VMo2NbSe8 (P-6m2), P substituting for Se (site 4 of 4), 1 in 24 by MACE-MPA-0 (machine-learned potential) (remark: doubtful: it includes the strain energy of another functional's geometry) -> substitution energy 1.3 eV
rhombohedral Ag$_2$TeCl$_6$ (R$\bar{3}$, No. 148) by rev-vdW-DF2 -> calculated smallest direct gap 2.361 eV
monoclinic Pd$_8$Si$_2$S (110) (C2/m, No. 12), slab thickness = 11.5 Å by DFT (PBEsol) -> work function 4.6 eV
rhombohedral Rh$_3$In$_4$ (10$\bar{1}$1) (R$\bar{3}$m, No. 166), slab thickness = 11.5 Å by optB88-vdW (remark: doubtful: it includes the strain energy of another functional's geometry) -> surface energy 1.4 J/m2
HfSn3O8 (Cm), neutral Sn vacancy (site 3 of 3), 36-atom cell, from the pure elements by r2SCAN+D3(BJ)-ATM -> formation energy 12.0 eV
orthorhombic DyY$_2$PdIn$_5$ (Amm2, No. 38) by r2SCAN meta-GGA (remark: doubtful: the cells may be in different spin or electronic states, so their differences needn't come from the stated change) -> formation energy -0.7 eV/atom
monoclinic TiMo$_2$S$_5$Se (Cm, No. 8), freestanding sheet, number of layers: 1 by rVV10 (remark: doubtful) -> electron affinity 5.9 eV
trigonal Co$_2$NiGa$_3$ (10$\bar{1}$0) (P$\bar{3}$m1, No. 164), slab thickness = 7.0 Å by PBEsol+DMFT -> largest lasting moment of a d shell in the paramagnet 0.506 μB, largest instantaneous moment of a d shell 1.446 μB, mass enhancement of the quasiparticles 1.609
monoclinic WMo$_3$Se$_6$Te$_2$ (Cm, No. 8), Bi$_{\mathrm{Se}}$ (site 1 of 3), 1 in every 12 substituted by optB88-vdW (remark: doubtful) -> net spin moment of the cell 0.341 μB, largest spin moment on one atom 0.061 μB
orthorhombic V$_{11}$Ru (001) (Immm, No. 71), slab thickness = 18.7 Å by DFT (PBEsol) -> work function 4.9 eV
SnHgCu$_{2}$Te$_{4}$ (I$\bar{4}$2m) by r2SCAN meta-GGA -> lattice constant a 6.293 Å, lattice constant c 12.29 Å; vs experimental value: a = 6.162 Å (tetragonal)
hexagonal Y$_2$PTe (11$\bar{2}$0) (P6$_3$/mmc, No. 194), slab thickness = 8.1 Å by HSE06 hybrid DFT -> work function 3.3 eV